InGaO3 (R-3), (0001) surface, 14.1 Å film | DFT (PBE) | ionization potential (IP): 6.15 eV
Cd2HgS2Se(11-20) (No. 156), 6.4 Å thick film | HSE06 hybrid DFT | ionization potential (IP): 6.27 eV
PtK2H4(100) (No. 139), 11.4 Å thick film | DFT-LDA | ionization potential (IP): 4.92 eV
α-lithium aluminate(11-20), 12.7 Å thick film | TPSS | ionization potential (IP): 5.86 eV
In3Ga2P5 (I-4m2), (100) surface, 4.1 Å film | r2SCAN meta-GGA | ionization potential (IP): 5.55 eV
lithium gallium telluride(11-20) (No. 160), 6.5 Å thick film | RPBE | ionization potential (IP): 5.19 eV
ZrHfSe4 (No. 12), two-dimensional structure, 1 layer thick | DFT (PBEsol) | ionization potential (IP): 5.50 eV
PtSn2SSe5 (No. 8), two-dimensional structure, 2L | DFT (PBE) (remark: doubtful) | ionization potential (IP): 5.65 eV